Q: What does r2SCAN+rVV10 give for Fe on 1L 1T-PtSe2 (one adsorbed atom) (remark: may depend on the cell and k-mesh)?
A: The d(ad–Se), shortest, most stable site is 2.42 Å, the adatom height at the lowest-energy site, relative to the outermost atom of the clean surface is 1.27 Å, the atoms-in-molecules (AIM) charge at the lowest-energy site is 0.65 e and the magnitude of the Hirshfeld atomic spin population N↑ − N↓ of the adatom at the minimum-energy site is 3.15 μ_B.

Q: What does r2SCAN+rVV10 give for a single Ti adatom on monolayer MoSe2?
A: The nearest-neighbor Se distance at the saddle point of the minimum-barrier hop is 2.52 Å, the adatom z coordinate at the saddle point of the easiest hop, with the clean surface's topmost atom at z = 0 is 1.85 Å, the q_Bader at the saddle point of the easiest hop is 0.81 e and the adatom local spin magnetic moment, magnitude, by Hirshfeld analysis at the saddle of the minimum-barrier hop is 2.69 μ_B.